| Compound | Space group | System | Method | Result |
|---|---|---|---|---|
| AgNd3SiS7 | P6_3, no. 173 | at T = 300 K | DFT (r2SCAN) | lattice thermal conductivity (a) 1.6 W/(m K); lattice thermal conductivity (b) 1.6 W/(m K); lattice thermal conductivity (c) 3.4 W/(m K) |
| RbDy2CuSe4 | Cmcm | at 300 K | r²SCAN+rVV10 | lattice thermal conductivity 2.2 W/(m K); isotopically pure lattice thermal conductivity 2.2 W/(m K); lattice thermal conductivity in 100 nm grains 1.6 W/(m K); lattice thermal diffusivity 1.4 mm²/s; isochoric heat capacity 1.56 MJ/(m³ K); heat capacity weighted anharmonic linewidth percent of frequency 2.0 |
| La3SbN2 | Pmmn, no. 59 | at T = 300 K | DFT (r2SCAN) | lattice thermal conductivity 3.3 W/(m K); isotopically pure lattice thermal conductivity 3.3 W/(m K); lattice thermal conductivity in 100 nm grains 2.7 W/(m K); lattice thermal diffusivity 2.1 mm²/s; isochoric heat capacity 1.53 MJ/(m³ K); heat capacity weighted anharmonic linewidth percent of frequency 2.0 |
| In2BiSbTe4 | P2/m, no. 10 | at T = 300 K | r²SCAN+rVV10 | lattice thermal conductivity (a) 1.4 W/(m K); lattice thermal conductivity (b) 1.5 W/(m K); lattice thermal conductivity (c) 1.2 W/(m K) |
| AlRb6Sb3 | P2_1/m, no. 11 | at T = 300 K | r²SCAN+rVV10 | lattice thermal conductivity 0.38 W/(m K); isotopically pure lattice thermal conductivity 0.38 W/(m K); lattice thermal conductivity in 100 nm grains 0.34 W/(m K); lattice thermal diffusivity 0.37 mm²/s; isochoric heat capacity 1.02 MJ/(m³ K); heat capacity weighted anharmonic linewidth percent of frequency 4.2 |
| GaInMnO4 | Imma, no. 74 | at T = 300 K | r²SCAN+U | lattice thermal conductivity (a) 19 W/(m K); lattice thermal conductivity (b) 20 W/(m K); lattice thermal conductivity (c) 18 W/(m K) |
| BeZnSe2 | Cm, no. 8 | at T = 600 K | DFT (r2SCAN) | lattice thermal conductivity 7.3 W/(m K); isotopically pure lattice thermal conductivity 7.5 W/(m K); lattice thermal conductivity in 100 nm grains 4.3 W/(m K); lattice thermal diffusivity 3.6 mm²/s; isochoric heat capacity 2.02 MJ/(m³ K); heat capacity weighted anharmonic linewidth percent of frequency 1.7 |
| barium cuprate | Cmcm, no. 63 | at T = 600 K | DFT (r2SCAN) | lattice thermal conductivity 1.9 W/(m K); isotopically pure lattice thermal conductivity 1.9 W/(m K); lattice thermal conductivity in 100 nm grains 1.7 W/(m K); lattice thermal diffusivity 0.76 mm²/s; isochoric heat capacity 2.46 MJ/(m³ K); heat capacity weighted anharmonic linewidth percent of frequency 6.9 |
| AlMgY3S7 | P6_3, no. 173 | at T = 600 K | DFT (r2SCAN) | lattice thermal conductivity (a) 0.95 W/(m K); lattice thermal conductivity (b) 0.95 W/(m K); lattice thermal conductivity (c) 1.5 W/(m K) |
| CuCa2SrF8 | P-1, no. 2 | at T = 300 K | DFT (r2SCAN) | lattice thermal conductivity (a) 1.6 W/(m K); lattice thermal conductivity (b) 1.8 W/(m K); lattice thermal conductivity (c) 1.8 W/(m K) |
| Sr6Ni5O15 | R32 | at 600 K | r²SCAN+U | lattice thermal conductivity 1.5 W/(m K); isotopically pure lattice thermal conductivity 1.5 W/(m K); lattice thermal conductivity in 100 nm grains 1.4 W/(m K); lattice thermal diffusivity 0.48 mm²/s; isochoric heat capacity 3.12 MJ/(m³ K); heat capacity weighted anharmonic linewidth percent of frequency 7.8 |
| TiFeLaCaO6 | Pc, no. 7 | at T = 300 K | r²SCAN+U | lattice thermal conductivity (a) 3.8 W/(m K); lattice thermal conductivity (b) 3.2 W/(m K); lattice thermal conductivity (c) 3.8 W/(m K) |